Simulation summary

LC-ωPBE-D3(BJ)/SMD//B3LYP-D4 run on aqueous cleavage of the Si-Si bond of Si(OH)F-Si on an edge of a ten-atom cage cut from silicon and capped with H, as on a (100) face (a cluster model of silicon) by acid hydrolysis with H3O⁺, 3 further explicit waters, etchant at 1 mol/L, associative path (remark: this method missed its lab check; probably too high, as the hydronium must stay beside the bond) finished: relative Gibbs energy of the pre-reactive complex (25 °C, separated reactants as zero) = 28.9 kJ/mol, ΔG of TS1 for Si-O bond formation at 25 °C with respect to the separate reactants = 71.1 kJ/mol, G_rel of the 1st intermediate (adduct, T = 25 °C, referenced to separated reactants) = 61.1 kJ/mol, relative Gibbs energy of the adduct INT2 (25 °C, separated reactants as zero) = 101.1 kJ/mol, free energy of the third TS referenced to infinitely separated reactants (Si–Si breaks) at 25 °C = 141.2 kJ/mol, Gibbs energy at 25 °C of the third reaction intermediate (bond broken, new group bonded to the center) minus that of the separated reactants = 132.8 kJ/mol
HISS run on O-vacancy defect in a-InGaZnO₄ cooled at 3 K ps⁻¹, 168-atom sample no. 1, Fermi level at the conduction band minimum, against ½O2 (remark: a learned potential made the glass; not checked against measurements) finished: ΔEf of the most stable configuration among the sites, q = +2 = 3.01 eV
r2SCAN meta-GGA run on rutile (titanium dioxide), substitutional Cr impurity at the Ti site, net spin 0 μB at charge +2 and 1 μB at charge +1 (remark: a lower electronic state was found; depends on the cell's size; such values missed their lab check) finished: emission FWHM at 0 K for electron capture in charge state +2 = 0.48 eV
GGA-PBEsol run on fcc Cu Σ5 (310)[001] symmetric tilt GB with O on an interstitial site, one O atom per 0.20 nm² of boundary, pulled along its normal at 0 K with the lateral lattice held, 40-site bicrystal 3.6 Å across at its narrowest with boundaries 12 Å apart (remark: not checked against measurements) finished: change in ideal tensile strength relative to the clean grain boundary = -28.0 %
r2SCAN-D4/SMD//B3LYP-D4 run on aqueous-phase Si–H hydrolysis of SiH₂(OH)-H by H2O, 3 further explicit waters, in pure water, associative path (remark: this method missed its lab check) finished: relative Gibbs energy of the pre-reactive complex (25 °C, separated reactants as zero) = 7.6 kJ/mol, relative Gibbs energy of the intermediate adduct (25 °C, separated reactants taken as zero) = 79.5 kJ/mol, ΔG‡ of TS2 (Si–H scission with H transfer, 25 °C) measured from the separated reactants = 81.3 kJ/mol, G(product complex) − G(separated reactants) at 25 °C = -77.8 kJ/mol
rev-vdW-DF2//r2SCAN+rVV10 run on TaCl₅ on the clean wurtzite ZnO(101̄0) surface, coverage 0.75 per nm², reacted: split into TaCl3 (on O and Zn) and 2 × Cl (on Zn), 2 Ta-Cl bonds opened (remark: not checked against measurements; other products may be lower) finished: reaction energy for chemisorption from the gas, with reaction at the surface (negative = exothermic) = -3.47 eV
ωB97M-V//ωB97X-D3(BJ) run on ligand redistribution SiHCl₂CH₂CH₃(g) + Zn(C₂H₅)₂(g) → SiHCl(CH₂CH₃)₂(g) + Zn(C₂H₅)Cl(g) (remark: not checked against measurements) finished: activation enthalpy at 298 K relative to the separated reactants on the singlet surface = 85.9 kJ/mol
LAK on r2SCAN geometries run on amorphous oxide of In and Zn in the atomic ratio 1:3, O atom (bonded to 1 In and 3 Zn; 3.75 Å from the defect) at interstitial H (charge +1; as a hydroxyl; nearest metals Zn at 2.4 Å, Zn at 2.4 Å, Zn at 2.6 Å, Zn at 2.6 Å and In at 2.6 Å) (remark: such values missed their lab check; a learned potential made the glass) finished: ¹⁷O quadrupolar coupling constant C_Q = 1.53 MHz
ωB97X-D3(BJ) run on protonolysis reaction Ru(OH)Cl₃(g) + H₂O(g) → Ru(OH)₂Cl₂(g) + HCl(g) finished: length of the reacting Ru–Cl bond in the first reactant = 2.21 angstrom, Mayer bond order in reactant 1 of the Ru–Cl bond involved in the reaction = 1.06, Hirshfeld charge of Ru in the first reactant = 0.58 e, reacting H-O bond distance in reactant 2 = 0.96 angstrom, MBO(H–O) for the reacting bond in the second reactant = 1.00
RPBE on r2SCAN geometries run on an extra Si atom in amorphous Mo2C, relaxed from the largest voids, mean over sites (remark: not checked against measurements; a learned potential made the glass) finished: E_sol (ref. bulk Si) = 0.47 eV
r2SCAN ΔSCF on r2SCAN+rVV10 geometries run on amorphous HfO2 with 6.7 OH per nm², C atom (bonded to 2 H and O, and to O of the surface) of intact adsorbed HCHO, coverage 0.84 per nm² (remark: not checked against measurements; one small patch, and a learned potential made the glass; at best metastable, as a reacted form is lower; a bond of the surface opens) finished: shift in C 1s binding energy from that of C bonded to 2 H and O in HCHO vapor = -1.55 eV, initial-state contribution to the C 1s core-level shift relative to C bonded to 2 H and O in gaseous HCHO = 0.31 eV, C 1s CLS final-state contribution (ref. C bonded to 2 H and O, gaseous HCHO) = -1.86 eV
DD-PBE0 on HSE06 geometries run on wurtzite GaN (P63mc), Be on Ga's site next to a vacancy of Ga, charge -1, spin 3/2, about C1 symmetry, nucleus: Ga with 4 N at 1.92 to 1.95 Å, 5.23 Å from the atom with the most spin (remark: the isotropic part lacks core polarization) finished: ⁶⁹Ga isotropic hyperfine coupling = -31.8 MHz, dipolar hyperfine coupling T(⁶⁹Ga) (A∥ = A_iso + 2T) = 0.26 MHz
r2SCAN meta-GGA run on amorphous In-Ga-Zn oxide (In:Ga:Zn = 1:4:1), Ga atom (bonded to 4 O; 3.38 Å from the defect) at interstitial H (charge -1; as a hydroxyl; nearest metals Ga at 2.4 Å, In at 2.7 Å, Ga at 3.0 Å, Ga at 3.3 Å and Ga at 3.4 Å) (remark: such values missed their lab check; a learned potential made the glass; metals trap two of the electrons, and in HSE06 such forms are almost never as stable as charge +1; includes a lasting rearrangement of the glass) finished: ⁷¹Ga quadrupolar coupling constant C_Q = 31.4 MHz, electric-field-gradient (EFG) asymmetry η = 0.45
PBEsol on HSE06 geometries run on 4H-silicon carbide, pair made of a substitutional As impurity at the Si site and a substitutional vanadium impurity at the Si site, 4H polytype, charge 0, spin 1, on the hexagonal site of Si and the quasi-cubic site of Si, about Cs symmetry, nucleus: V with 4 C at 2.01 to 2.07 Å, part of the defect and with the most spin finished: spin density integrated over the atom's Voronoi cell = 1.690 electrons
HISS run on substitutional N on an O site with added H near the amorphous HfO₂/amorphous In₃GaZn₂O₈ interface, 0.5 Å into the amorphous In3GaZn2O8 from interface 1 (remark: one site in one model; shallow levels aren't counted; the passivant doesn't stay bonded at the defect; includes a wider rearrangement of the stack; a more oxidized form may be more stable) finished: equilibrium trap charge state with EF at Ev of a-In₃GaZn₂O₈ = 6 e, stable charge state with the Fermi level at the conduction band minimum of a-In₃GaZn₂O₈ = 0.00 e
HSE06 hybrid DFT run on cubic scandia, pair made of a substitutional N impurity at the O site and a missing Sc atom, in its lowest form at each charge (remark: an unsure charge correction; its two charges lie on unlike sites or axes; not checked against measurements) finished: rate of change with pressure of ET − EV for the (+4/+2) level = -23 meV/GPa, ∂(E_CBM − ε(+4/+2))/∂P = 31 meV/GPa
ωB97M-V/SMD//B3LYP-D4 run on transition state 2 for oxidative attack of aqueous H₂SO₅ on the Si-Si bond of the Si model cluster SiF₃-SiH₃, 3 further explicit waters, etchant at 1 mol/L, its parts already together, multistep oxidation; at this point: Si-O forms, Si-Si breaks, O-O breaks and H transfer finished: Wiberg bond index of the Si–Si bond to the leaving group = 0.71, IAO atomic charge at the Si centre = 1.71 e, leaving Si atom charge (IAO) = 0.35 e
HISS run on an O vacancy with 2 N in place of 2 O beside it near the interface of Al2O3 on Al0.25Ga0.75N(0001), 0.8 Å into the amorphous Al2O3 from interface 1, the Ga face, (0001), of Al0.25Ga0.75N against Al2O3 (remark: one site in one model; a metastable level in HSE06; the glass itself may hold the carrier; the same calculation in HSE06 missed its lab check) finished: Fermi level position above the Al₀.₂₅Ga₀.₇₅N VBM where the stable charge state changes between +2 and +1 = 0.46 eV
HSE06 hybrid DFT run on non-crystalline Hf₀.₅Zr₀.₅O₂ layer over a non-crystalline SiO₂ underlayer, O atom (bonded to 3 Zr at 2.02 to 2.09 Å; 2.3 Å from the defect's centre; 5.2 Å into the amorphous Hf0.5Zr0.5O2 from the interface) at an O vacancy (charge 0; 5.6 Å into the amorphous Hf0.5Zr0.5O2 from the interface) in a stack (remark: one small model of the interface; includes a wider rearrangement of the stack) finished: q_IAO(O) in the ground state = -0.74 e
LC-ωPBE-D3(BJ)/SMD//B3LYP-D4 run on reaction of PO(OH)₂-OSi(OH)₃ (phosphosilicate glass model cluster) with HF in water to break the P–O bond, 3 further explicit waters, etchant at 1 mol/L, associative path (remark: this method missed its lab check) finished: decadic logarithm of the Eyring–Polanyi rate per bond in s⁻¹ at 25 °C with etchant at 1 mol dm⁻³ = -8.8
HSEsol run on alpha-quartz silica, pair made of a substitutional C impurity at the O site and a Na interstitial, in its lowest form at each charge (remark: not checked against measurements) finished: ε(0/-) − Ev = 4.29 eV, rate of change with pressure of ET − EV for the (0/-1) level = 10 meV/GPa, ∂(E_CBM − ε(0/-1))/∂P = 94 meV/GPa
harmonic transition-state theory on optB88-vdW//rev-vdW-DF2 run on reaction Rh(EtCp)(cod)* → Rh(cyclo[CH2CH2CHCHCH2CHCHCH])(EtCp)* + H* on Rh(111) precovered with 10.2 H per nm², 1.57 nm² cell, cod: 1,5-cyclooctadiene (remark: the same calculation in rev-vdW-DF2 missed its lab check on clean surfaces' barriers; may be too fast, as any rise to the separated fragments isn't counted) finished: base-10 logarithm of the forward reaction rate constant in s⁻¹ at 200 °C = 7.9, base-10 logarithm of the forward reaction rate constant in s⁻¹ at 300 °C = 8.7, base-10 logarithm of the forward reaction rate constant in s⁻¹ at 400 °C = 9.3
r2SCAN+rVV10 run on rock salt GaN with As on 2.08% of the anion sites, stress-free, Ga48N47As cell (remark: not checked against measurements) finished: unit-cell edge length a = 4.239 angstrom
LAK on r2SCAN geometries run on amorphous oxide of In and Zn in the atomic ratio 2:1, O atom (bonded to 4 In; 3.48 Å from the defect) at an O vacancy (charge 0; the missing O was bonded to 3 In and 1 Zn; nearest metals In at 1.6 Å, Zn at 1.8 Å, In at 2.0 Å, In at 2.9 Å and In at 3.7 Å) (remark: such values missed their lab check; a learned potential made the glass; includes a lasting rearrangement of the glass) finished: ¹⁷O quadrupolar coupling constant C_Q = 3.02 MHz